DFT results

Formula  Case  Theory  Remark  Oxygen-17 quadrupolar coupling C_Q [MHz]
amorphous phase of InGaZnO4 (3 K/ps quench)  O atom (bonded to 2 In and 1 Zn at 1.86 to 2.10 Å), sample 8, generated by quenching, no defect introduced  r²SCAN with semicore states  such values missed their lab check; a learned potential made the glass  4.24